Compound, Space group, Theory, Result
ReWS3Se, P3m1, rVV10, elastic stiffness coefficient c33 54.36 GPa; elastic stiffness coefficient c44 12.86 GPa; ν_VRH 0.249
TiZr2Zn3, P4/mmm, GGA-PBEsol, elastic stiffness coefficient c33 154.5 GPa; elastic stiffness coefficient c44 86.34 GPa; ν_VRH 0.310; isotropic aggregate VP 5.215 km s⁻¹; S-wave velocity of the polycrystalline material 2.736 km s⁻¹; Debye temperature from elastic constants 355.4 K
ZnZr3N4, I4/mmm, GGA-PBEsol, elastic stiffness coefficient c33 438.3 GPa; elastic stiffness coefficient c44 130.6 GPa; ν_VRH 0.247; isotropic aggregate VP 7.915 km s⁻¹; S-wave velocity of the polycrystalline material 4.590 km s⁻¹; Debye temperature from elastic constants 672.5 K
Ba2Zn2SiPb, P-6m2, HSE, elastic stiffness coefficient c33 53.23 GPa; elastic stiffness coefficient c44 26.93 GPa; ν_VRH 0.226; isotropic aggregate VP 3.561 km s⁻¹; S-wave velocity of the polycrystalline material 2.119 km s⁻¹; Debye temperature from elastic constants 224.1 K
TiHfCAs, P-6m2, GGA-PBEsol, elastic stiffness coefficient c33 307.0 GPa; elastic stiffness coefficient c44 155.9 GPa; ν_VRH 0.298; isotropic aggregate VP 5.616 km s⁻¹; S-wave velocity of the polycrystalline material 3.013 km s⁻¹; Debye temperature from elastic constants 413.8 K
Ca3Sn2Cu2As4, P-3m1, GGA-PBEsol, elastic stiffness coefficient c33 67.72 GPa; elastic stiffness coefficient c44 22.68 GPa; ν_VRH 0.251; isotropic aggregate VP 4.202 km s⁻¹; S-wave velocity of the polycrystalline material 2.422 km s⁻¹; Debye temperature from elastic constants 282.5 K
BaAuIn3, I4mm, GGA-PBEsol, elastic stiffness coefficient c33 78.81 GPa; elastic stiffness coefficient c44 27.60 GPa; intraband plasma frequency ωp (isotropic average) 5.178 eV; Drude ħω_p (ab-plane component) 5.427 eV; c-axis Drude plasma frequency 4.639 eV; direction-averaged resistivity scaling figure of merit (ρ0λ) 15.46 10⁻¹⁶ Ω m²
Ni2AlSi2, P-3m1, HSE, elastic stiffness coefficient c33 331.0 GPa; elastic stiffness coefficient c44 50.95 GPa; ν_VRH 0.328; isotropic aggregate VP 6.931 km s⁻¹; S-wave velocity of the polycrystalline material 3.505 km s⁻¹; Debye temperature from elastic constants 504.3 K
YFe2Ga2C, P4/mmm, DFT-LDA, elastic stiffness coefficient c33 279.5 GPa; elastic stiffness coefficient c44 109.8 GPa; ν_VRH 0.232; isotropic aggregate VP 6.775 km s⁻¹; S-wave velocity of the polycrystalline material 4.002 km s⁻¹; Debye temperature from elastic constants 562.7 K
NaBaSrO6I, R3, GGA-PBEsol, elastic stiffness coefficient c33 94.49 GPa; elastic stiffness coefficient c44 18.68 GPa; ν_VRH 0.297; isotropic aggregate VP 4.232 km s⁻¹; S-wave velocity of the polycrystalline material 2.274 km s⁻¹; Debye temperature from elastic constants 289.9 K
Sr2RuAuSi2, P-4m2, GGA-PBEsol, elastic stiffness coefficient c33 19.05 GPa; elastic stiffness coefficient c44 32.04 GPa; intraband plasma frequency ωp (isotropic average) 2.892 eV; Drude ħω_p (ab-plane component) 2.800 eV; c-axis Drude plasma frequency 3.066 eV; direction-averaged resistivity scaling figure of merit (ρ0λ) 26.32 10⁻¹⁶ Ω m²
Nb4CuGa, I422, HSE, elastic stiffness coefficient c33 325.1 GPa; elastic stiffness coefficient c44 121.8 GPa; ν_VRH 0.273; isotropic aggregate VP 6.120 km s⁻¹; S-wave velocity of the polycrystalline material 3.418 km s⁻¹; Debye temperature from elastic constants 445.4 K